At the r²SCAN level, MgNiInTaO6 in R3 shows a calculated density of 7.09 g/cm3, an energy above the convex hull of competing phases of 39 meV per atom and an E_coh per atom of 5.76 eV per atom.

According to r2SCAN+rVV10, RbGa2AlF8 in Cmme has a calculated density of 4.13 g/cm3, an energy above the convex hull of competing phases of 54 meV per atom and an E_coh per atom of 4.59 eV per atom.

At the r²SCAN level, Ra2Nb4O7 in I4/mmm shows a calculated density of 7.98 g/cm3, an energy above the convex hull of competing phases of 49 meV per atom, an E_coh per atom of 6.36 eV per atom and a Fermi-level density of states of 0.22 per eV per atom.

At the r2SCAN+rVV10 level, CsAcTi2O6 in Pm-3m shows a calculated density of 7.17 g/cm3, an energy above the convex hull of competing phases of 99 meV per atom and an E_coh per atom of 6.43 eV per atom.

According to PBEsol, HgSn12Se24 in R-3 has a calculated density of 5.92 g/cm3, an energy above the convex hull of competing phases of 22 meV per atom and a Fermi-level density of states of 0.29 per eV per atom.

At the r²SCAN level, GaTaTe2 in P-6m2 shows a calculated density of 8.54 g/cm3, an energy above the convex hull of competing phases of 298 meV per atom, an E_coh per atom of 3.98 eV per atom and a Fermi-level density of states of 0.24 per eV per atom.

At the r²SCAN level, HfPtSn in F-43m shows a calculated density of 12.80 g/cm3 and an E_coh per atom of 6.19 eV per atom.

At the r²SCAN level, La4Si2O8NF in P21 shows a calculated density of 5.34 g/cm3, an energy above the convex hull of competing phases of 86 meV per atom and an E_coh per atom of 6.72 eV per atom.

According to r²SCAN, Zn2ScTi2TaO10 in P21/c has a calculated density of 5.26 g/cm3 and an E_coh per atom of 6.22 eV per atom.

At the r²SCAN level, Y3C4 in P4/mnc shows a calculated density of 4.96 g/cm3, an energy above the convex hull of competing phases of -8 meV per atom, an E_coh per atom of 6.59 eV per atom and a Fermi-level density of states of 0.20 per eV per atom.

At the r²SCAN level, TaIrB3 in Cmcm shows a calculated density of 14.13 g/cm3, an energy above the convex hull of competing phases of 91 meV per atom, an E_coh per atom of 7.21 eV per atom and a Fermi-level density of states of 0.24 per eV per atom.

At the r²SCAN level, LiBaSrBiSe in P4/nmm shows a calculated density of 5.33 g/cm3, an energy above the convex hull of competing phases of 21 meV per atom and an E_coh per atom of 3.59 eV per atom.